Computed values

When the Ti3Ge(0 0 1) surface (No. 63) (9.1 Å film) is calculated with HSE12s, the work function is 4.28 eV. When AlHfNbO6 (No. 102) is calculated with DFT-PBEsol, the formation energy is -3.06 eV/atom. When yttrium incorporated on the scandium sublattice in ScCuZnAl (No. 216) (1 in 8) is calculated with DFT-PBEsol, the density of states within about 0.4 eV of the Fermi level is 0.292 states/eV per atom. We ran DFT-PBEsol on the ordered Mg0.25Hg0.75Te(11-20) surface (No. 160) (6.9 Å film) and found that its surface energy is 0.24 J/m2. When indium incorporated on the gallium sublattice in Sc2ZnGa (No. 123) (1 in 8) is calculated with r²SCAN+SOC (remark: doubtful: it includes the strain energy of another functional's geometry), the substitution energy is 0.41 eV. When Ti3Ru (Fm-3m) is calculated with PET-OMat-S (machine-learned potential), the bulk modulus is 133 GPa. When Ti2IrO5 (No. 12) is calculated with DFT-PBEsol, the calculated band gap is 0.00 eV. We ran DFT-PBEsol on gold incorporated on the zinc sublattice in TaNi6Zn (No. 187) (1 in 6) and found that its substitution energy is 0.92 eV. When GaSiO3 (No. 162) is calculated with MACE-MPA-0 (machine-learned potential), the bulk modulus is 120 GPa. We ran DFT-PBEsol on SrLaAuSTe2 (Cmcm) and found that its formation energy is -1.38 eV/atom. We ran DFT-PBEsol on vanadium incorporated on the titanium sublattice in Ti3FeAl3Si2 (No. 189) (16.7% V) and found that its density of states within about 0.4 eV of the Fermi level is 0.728 states/eV per atom. We ran DFT-PBEsol on MgLaPd2Zn (I-4m2) and found that its density of states within about 0.2 eV of the Fermi level is 0.487 states/eV per atom. When Sc2BiSbSe6 (No. 8) is calculated with r²SCAN+D3(BJ), the electron effective mass is 0.64 m_e. When antimony incorporated on the selenium sublattice (site 4 of 6) in Hf3TiS2Se6 (No. 156) (1 in 18) is calculated with HSE06+D3(BJ), the calculated gap between filled and empty levels is 0.000 eV. When selenium incorporated on the sulfur sublattice in CsYbS2 (No. 194) (1 in 16) is calculated with DFT (r2SCAN), the substitution energy is 0.25 eV. When manganese incorporated on the cobalt sublattice in La5Co2Sn (No. 69) (1 in 8) is calculated with hybrid DFT (HSE06), the density of states within about 0.4 eV of the Fermi level is 0.744 states/eV per atom, the spin polarisation near the Fermi level is -8.23 %, the net spin moment of the cell is 6.288 μB and the largest spin moment on one atom is 3.768 μB.